Simulation summary

We ran r2SCAN on the scandium-vacancy pair (ScGa–VGa) in gallium mononitride (GaN) (total magnetization (μB): 1 for q = -2, 0 for q = -3) (remark: such energies were too low in their lab check) and found that its E_em for electron capture at q = -2 (vertical, if radiative) is 0.17 eV, its vertical photoionisation energy for electron release from charge state -3 is 1.04 eV, its vertical optical emission energy, defect to valence band, charge -3 before capture is 1.33 eV and its vertical excitation energy from the VBM to the defect level, initial charge state -2 is 2.20 eV. We ran r2SCAN on interstitial Ru in α-Al2O3 (R-3c) (net spin 1 μB at charge +1 and 2 μB at charge 0) (remark: the spin is unsure; such energies were too low in their lab check) and found that its E_em for electron capture at q = +1 (vertical, if radiative) is 0.23 eV, its vertical photoionisation energy for electron release from charge state 0 is 3.37 eV, its vertical optical emission energy, defect to valence band, charge 0 before capture is 3.78 eV and its vertical excitation energy from the VBM to the defect level, initial charge state +1 is 6.92 eV. When palladium replacing hafnium (PdHf) in monoclinic hafnium(IV) oxide (P21/c, monoclinic) (net spin moment: 1 μB for charge -1, 0 μB for charge -2, metastable defect configuration for charge -1) is calculated with HISS (remark: a lower electronic state was found; the host also self-traps holes; such values missed their lab check), the vertical optical emission energy, defect to valence band, charge -2 before capture is 1.38 eV and the vertical excitation energy from the VBM to the defect level, initial charge state -1 is 4.27 eV. We ran HSE06 on Be on Si's site in 4H-SiC (P63mc) (on the hexagonal site of Si, net spin 2 μB at charge 0 and 1 μB at charge -1) (remark: the spin is unsure; such energies were too low in their lab check) and found that its E_em for electron capture at q = 0 (vertical, if radiative) is 2.32 eV and its vertical excitation energy from the VBM to the defect level, initial charge state 0 is 0.82 eV. We ran HSE06 on the tin-hydrogen pair (Sn_Ge–H_i) in germanium (Ge) (total magnetization (μB): 1 for q = 0, 0 for q = -1) (remark: one charge is never the lowest (negative U); such energies were too low in their lab check) and found that its E_em for electron capture at q = 0 (vertical, if radiative) is 0.45 eV, its vertical photoionisation energy for electron release from charge state -1 is 0.66 eV, its vertical optical emission energy, defect to valence band, charge -1 before capture is 0.14 eV and its vertical excitation energy from the VBM to the defect level, initial charge state 0 is 0.34 eV. When substitutional hafnium (HfC) in cubic diamond (carbon) (total magnetization (μB): 1 for q = +1, 0 for q = 0) is calculated with DD-r2SCAN (remark: such values missed their lab check), the E_em for electron capture at q = +1 (vertical, if radiative) is 4.67 eV, the vertical photoionisation energy for electron release from charge state 0 is 5.24 eV, the vertical optical emission energy, defect to valence band, charge 0 before capture is 0.35 eV and the vertical excitation energy from the VBM to the defect level, initial charge state +1 is 0.92 eV. When phosphorus replacing oxygen (PO) in magnesium monoxide (MgO) (total magnetization (μB): 0 for q = +5, 1 for q = +4) is calculated with HISS (remark: it has rearranged away from the named sites; one charge is never the lowest (negative U); an unsure charge correction; such values missed their lab check), the E_em for electron capture at q = +5 (vertical, if radiative) is 2.83 eV and the vertical excitation energy from the VBM to the defect level, initial charge state +5 is 4.98 eV. We ran HSE06 on bismuth replacing indium (BiIn) in bixbyite diindium trioxide (on In bonded to 6 O at 2.19 Å on average, magnetization 1 μB per cell at charge +1 and 0 μB per cell at charge 0) (remark: the host also self-traps holes; such energies were too low in their lab check) and found that its vertical optical emission energy, defect to valence band, charge 0 before capture is 0.99 eV and its vertical excitation energy from the VBM to the defect level, initial charge state +1 is 2.48 eV. When platinum replacing hafnium (PtHf) in ordered Hf0.5Zr0.5O2 (Pc, monoclinic) (net spin moment: 0 μB for charge -2, 1 μB for charge -3, metastable defect configuration for charge -3) is calculated with HISS (remark: one charge is never the lowest (negative U); the host also self-traps holes; such values missed their lab check), the vertical optical emission energy, defect to valence band, charge -3 before capture is 3.90 eV. When scandium replacing silicon (ScSi) in α-quartz silicon(IV) oxide (P3221, trigonal) (net spin moment: 2 μB for charge +1, 1 μB for charge 0, metastable defect configuration for charge +1) is calculated with DD-r2SCAN (remark: the same atoms are lower as another defect; such values missed their lab check), the E_em for electron capture at q = +1 (vertical, if radiative) is 6.85 eV, the vertical photoionisation energy for electron release from charge state 0 is 10.02 eV, the vertical optical emission energy, defect to valence band, charge 0 before capture is 0.56 eV and the vertical excitation energy from the VBM to the defect level, initial charge state +1 is 3.73 eV. We ran DD-r2SCAN on tellurium replacing oxygen (TeO) in monoclinic zirconium(IV) oxide (P21/c, monoclinic) (4-fold Zr-coordinated O site, mean distance 2.21 Å, total magnetic moment 1 μB for q = +3 and 0 μB for q = +2, metastable configuration for q = +2) (remark: it has rearranged away from the named sites; one charge is never the lowest (negative U); such values missed their lab check) and found that its E_em for electron capture at q = +3 (vertical, if radiative) is 1.84 eV and its vertical photoionisation energy for electron release from charge state +2 is 4.38 eV. When Nb on Si's site in β-Si3N4 (P63/m) (net spin 0 μB at charge +1 and 1 μB at charge 0) is calculated with HISS (remark: such values missed their lab check), the E_em for electron capture at q = +1 (vertical, if radiative) is 2.98 eV, the vertical photoionisation energy for electron release from charge state 0 is 4.53 eV, the vertical optical emission energy, defect to valence band, charge 0 before capture is 2.10 eV and the vertical excitation energy from the VBM to the defect level, initial charge state +1 is 3.64 eV. When phosphorus replacing oxygen (PO) in indium gallium zinc oxide (InGaZnO4) (P2/m, monoclinic) (cation-ordered structure, O site coordinated by 3 In + 1 Zn (mean distance 2.12 Å), total magnetic moment 1 μB for q = +6 and 0 μB for q = +5) is calculated with r2SCAN (remark: it has rearranged away from the named sites; one charge is never the lowest (negative U); an unsure charge correction; one charge would lose its carrier to a band; such energies were too low in their lab check), the E_em for electron capture at q = +6 (vertical, if radiative) is 1.47 eV and the vertical excitation energy from the VBM to the defect level, initial charge state +6 is 0.33 eV. We ran DD-r2SCAN on the gold-carbon pair (AuSi–CSi) in elemental silicon (Si) (total magnetization (μB): 0 for q = +1, 1 for q = 0) (remark: such values missed their lab check) and found that its E_em for electron capture at q = +1 (vertical, if radiative) is 0.81 eV, its vertical photoionisation energy for electron release from charge state 0 is 1.00 eV, its vertical optical emission energy, defect to valence band, charge 0 before capture is 0.15 eV and its vertical excitation energy from the VBM to the defect level, initial charge state +1 is 0.33 eV. We ran DD-r2SCAN on nitrogen on the aluminum site (NAl) in aluminium nitride (AlN) (net spin moment: 2 μB for charge -2, 1 μB for charge -3, metastable defect configuration for charge -3) (remark: such values missed their lab check) and found that its E_em for electron capture at q = -2 (vertical, if radiative) is 0.29 eV, its vertical photoionisation energy for electron release from charge state -3 is 3.35 eV, its vertical optical emission energy, defect to valence band, charge -3 before capture is 3.30 eV and its vertical excitation energy from the VBM to the defect level, initial charge state -2 is 6.36 eV. When zirconium replacing lanthanum (ZrLa) in hexagonal lanthanum sesquioxide (P-3m1, trigonal) (net spin moment: 0 μB for charge +1, 1 μB for charge 0, metastable defect configuration for charge +1) is calculated with HSE06 (remark: the host also self-traps holes; such energies were too low in their lab check), the vertical optical emission energy, defect to valence band, charge 0 before capture is 3.62 eV. We ran HISS on a vacancy of O in β-Ga2O3 (C2/m) (on the O site with 4 Ga neighbours at a mean 2.01 Å, net spin 0 μB at charge +2 and 1 μB at charge +1, in a metastable form at charge +1) (remark: one charge is never the lowest (negative U); the host also self-traps holes; such values missed their lab check) and found that its vertical optical emission energy, defect to valence band, charge +1 before capture is 3.43 eV. We ran DD-r2SCAN on platinum replacing gallium (PtGa) in gallium monoarsenide (GaAs) (total magnetization (μB): 2 for q = +1, 3 for q = 0) (remark: the spin is unsure; such values missed their lab check) and found that its E_em for electron capture at q = +1 (vertical, if radiative) is 1.02 eV, its vertical photoionisation energy for electron release from charge state 0 is 1.19 eV, its vertical optical emission energy, defect to valence band, charge 0 before capture is 0.15 eV and its vertical excitation energy from the VBM to the defect level, initial charge state +1 is 0.32 eV.